Computed values

At the r2SCAN level, DyNi4Cd (F-43m, no. 216) shows an rms atomic displacement of dysprosium per Cartesian direction at 0 K of 0.032 Å, an rms atomic displacement of nickel per Cartesian direction at 0 K of 0.042 Å and an rms atomic displacement of cadmium per Cartesian direction at 0 K of 0.037 Å. At the r2SCAN level, Na2SiO3 (sodium metasilicate) (Cmc2_1, no. 36) shows an rms atomic displacement of sodium per Cartesian direction at 0 K of 0.063 Å, an rms atomic displacement of silicon per Cartesian direction at 0 K of 0.042 Å and an rms atomic displacement of oxygen per Cartesian direction at 0 K of 0.059 Å. At the r2SCAN+rVV10 level, montroydite (HgO) (Pnma) shows an rms atomic displacement of mercury per Cartesian direction at 0 K of 0.038 Å and an rms atomic displacement of oxygen per Cartesian direction at 0 K of 0.066 Å. According to r2SCAN+rVV10, BaSrAuP (F-43m) has an rms atomic displacement of barium per Cartesian direction at 0 K of 0.041 Å, an rms atomic displacement of strontium per Cartesian direction at 0 K of 0.048 Å, an rms atomic displacement of gold per Cartesian direction at 0 K of 0.043 Å and an rms atomic displacement of phosphorus per Cartesian direction at 0 K of 0.059 Å. According to r2SCAN+U, NASICON-type lithium iron(III) phosphate has an rms atomic displacement of lithium per Cartesian direction at 0 K of 0.087 Å, an rms atomic displacement of iron per Cartesian direction at 0 K of 0.039 Å, an rms atomic displacement of phosphorus per Cartesian direction at 0 K of 0.039 Å and an rms atomic displacement of oxygen per Cartesian direction at 0 K of 0.058 Å. At the r2SCAN+U level, V3O5 (P-1) shows an rms atomic displacement of vanadium per Cartesian direction at 0 K of 0.037 Å and an rms atomic displacement of oxygen per Cartesian direction at 0 K of 0.053 Å. At the r2SCAN level, LaAl3(BO3)4 (R32, no. 155) shows an rms atomic displacement of lanthanum per Cartesian direction at 0 K of 0.033 Å, an rms atomic displacement of aluminum per Cartesian direction at 0 K of 0.043 Å, an rms atomic displacement of boron per Cartesian direction at 0 K of 0.050 Å and an rms atomic displacement of oxygen per Cartesian direction at 0 K of 0.052 Å. At the r2SCAN level, GdP (Fm-3m) shows an rms atomic displacement of gadolinium per Cartesian direction at 0 K of 0.033 Å and an rms atomic displacement of phosphorus per Cartesian direction at 0 K of 0.048 Å. According to r2SCAN+rVV10, SnBrCl (Pnma) has an rms atomic displacement of tin per Cartesian direction at 0 K of 0.050 Å, an rms atomic displacement of bromine per Cartesian direction at 0 K of 0.054 Å and an rms atomic displacement of chlorine per Cartesian direction at 0 K of 0.062 Å. At the r2SCAN level, Cu3Au-type TiZn3 shows an rms atomic displacement of titanium per Cartesian direction at 0 K of 0.042 Å and an rms atomic displacement of zinc per Cartesian direction at 0 K of 0.045 Å. At the r2SCAN+rVV10 level, CuZn2GaTe4 (I-42m, no. 121) shows an rms atomic displacement of copper per Cartesian direction at 0 K of 0.052 Å, an rms atomic displacement of zinc per Cartesian direction at 0 K of 0.049 Å, an rms atomic displacement of gallium per Cartesian direction at 0 K of 0.045 Å and an rms atomic displacement of tellurium per Cartesian direction at 0 K of 0.039 Å. According to r2SCAN, BaSrF4 (P4/mmm, no. 123) has an rms atomic displacement of barium per Cartesian direction at 0 K of 0.036 Å, an rms atomic displacement of strontium per Cartesian direction at 0 K of 0.040 Å and an rms atomic displacement of fluorine per Cartesian direction at 0 K of 0.065 Å. According to r2SCAN+U, TiBO3 (C2/c) has an rms atomic displacement of titanium per Cartesian direction at 0 K of 0.039 Å, an rms atomic displacement of boron per Cartesian direction at 0 K of 0.051 Å and an rms atomic displacement of oxygen per Cartesian direction at 0 K of 0.053 Å. At the r2SCAN+rVV10 level, trigonal Te (P3121) shows an rms atomic displacement of tellurium per Cartesian direction at 0 K of 0.043 Å. According to r2SCAN+rVV10, RbLiCl2 (Cmcm, no. 63) has an rms atomic displacement of rubidium per Cartesian direction at 0 K of 0.056 Å, an rms atomic displacement of lithium per Cartesian direction at 0 K of 0.093 Å and an rms atomic displacement of chlorine per Cartesian direction at 0 K of 0.068 Å. At the r2SCAN+U level, Co2B2O5 (cobalt pyroborate) (P-1, no. 2) shows an rms atomic displacement of cobalt per Cartesian direction at 0 K of 0.041 Å, an rms atomic displacement of boron per Cartesian direction at 0 K of 0.052 Å and an rms atomic displacement of oxygen per Cartesian direction at 0 K of 0.057 Å.